N2H4* + Br* → NH2NH* + HBr* on Mo(110) predosed to 3.6 Br per nm², supercell area of 1.12 nm² | rev-vdW-DF2 (remark: this method missed its lab check on clean surfaces' barriers) | activation energy Ea (reference: reactants adsorbed separately): 2.05 eV | reverse reaction barrier with respect to separately adsorbed products: 0.74 eV
conversion of surface-bound Al(CH3)3Cl and RuCl(CO)3 into surface-bound Ru(CH3)Cl(CO)3 and Al(CH3)2Cl on Ru(0001) | RPBE//rev-vdW-DF2 (remark: a bond is so stretched that an adsorbate may be little more than its pieces; close to its periodic image, so may depend on the cell's size; the barrier may be far too high, as the path may not begin at the reactant's lowest pose; the path may not begin at the reactant's pose; only an estimate, as no saddle converged) | activation energy Ea (reference: reactants adsorbed separately): 2.16 eV